Calculated properties

1. Sb3Se2 [R-3m], (10-14) surface: r2SCAN+rVV10 surface energy γ 0.28 J m-2